Calculated properties

* cubic AlOs (Pm-3m), interstitial argon (Ar$_{\mathrm{i}}$), Ar partial pressure 1 bar, compound phases not considered: r²SCAN+rVV10 on rescaled r²SCAN geometries (remark: not checked against measurements; the small cell strains the interstitial, raising its energy) log10 of the equilibrium concentration of dissolved Ar in atoms per host atom at 100 °C -174.4, log10 of the equilibrium concentration of dissolved Ar in atoms per host atom at 400 °C -99.5, log10 of the equilibrium concentration of dissolved Ar in atoms per host atom at 800 °C -64.7